Calculated properties

Compound	System	Theory	Remark	Result
an O vacancy with added 2 H near the interface of amorphous SiO2 on amorphous InGaZnO4	0.3 Å into the amorphous SiO2 from interface 1	r²SCAN	one site in one model; a nearby site is lower; a lower state of another sort isn't counted; not checked against measurements	E<sub>bind</sub> (>0 if bound) with respect to 2 separate H_i at 4.1 Å inside a-SiO<sub>2</sub>, E<sub>F</sub> at the a-InGaZnO<sub>4</sub> conduction-band minimum 2.35 eV
a-InGaZnO (In:Ga:Zn = 2:2:1)	In atom (bonded to 5 O; 2.99 Å from the defect) at interstitial H (charge +1; as a hydroxyl; nearest metals In at 2.6 Å, In at 2.8 Å, In at 2.9 Å, In at 3.0 Å and Ga at 3.1 Å)	LAK on r²SCAN geometries	such values missed their lab check, which had only other elements; a learned potential made the glass	¹¹⁵In NQCC (C_Q) -331 MHz
hydroxylated monoclinic HfO2(-111), with 2.3 terminal OH and 2.3 bridging OH per nm²	C atom (bonded to 3 H and C; one of 4 alike) of intact adsorbed Hf(NEtMe)4, coverage 0.76 per nm²	HSE06 ΔSCF on r²SCAN+rVV10 geometries	its lab check passed, but had no case like this	C 1s XPS peak position on a binding-energy scale zeroed at the adsorbate-free surface's vacuum level and calibrated with one measured line 289.65 eV
Ir(111) with Pb on 1/4 of the lattice sites of the first layer	-	r²SCAN+rVV10	the added element's arrangement is assumed	work function φ 4.31 eV